Computed values

monoclinic ZrO2 (P21/c), N on O's site next to Nb on Zr's site, charge +1, spin 1/2, on the O site with 3 Zr at a mean 2.09 Å, about C1 symmetry, nucleus: Zr with 6 O at 2.06 to 2.25 Å and 1 N at 2.19 Å, 2.19 Å from the atom with the most spin by PBEsol on HSE06 geometries (remark: hardly checked against measurements for such a metal; this charge is never the stable one; the isotropic part is numerically unsure by about 3 MHz; the isotropic part lacks core polarization) -> ⁹¹Zr isotropic hyperfine coupling constant 9.26 MHz
HfZrO<sub>4</sub> (hafnium zirconate) (Pc), lanthanum atom occupying a zirconium lattice site next to a nitrogen atom occupying an oxygen lattice site, polar orthorhombic phase, Hf and Zr in alternate (001) planes, charge +1, spin 1/2, on the O site with 2 Hf and 2 Zr at a mean 2.19 Å, about C1 symmetry, nucleus: Zr with 6 O at 1.97 to 2.25 Å and 1 N at 2.17 Å, 2.17 Å from the atom with the most spin by r2SCAN on HSE06 geometries (remark: the isotropic part is numerically unsure by about 3 MHz; the isotropic part lacks core polarization; in a test radical the isotropic part was over 25% off the all-electron value) -> ⁹¹Zr isotropic hyperfine coupling constant 6.77 MHz